Calculated properties

The As-N pair (As_N–N_i) in alpha-gallium nitride (spin magnetic moments of 0 and 1 μB in charge states +1 and 0, respectively, metastable in charge state +1) was studied in HSE06 + one-dimensional multiphonon theory (remark: the pair isn't bound at some charges; other routes probably dominate; such values missed their lab check badly, and real capture can be far faster), where its direct multiphonon hole capture cross-section at 150 K, charge state 0 equals 7e-21 cm², its direct multiphonon hole capture cross-section at 450 K, charge state 0 equals 4e-20 cm², its Cp (300 K, direct multiphonon capture, defect charge q = 0 before capture) equals 1.4e-13 cm³/s and its local Arrhenius activation energy of the cross-section for capturing a hole at charge 0, near 300 K equals 0.05 eV.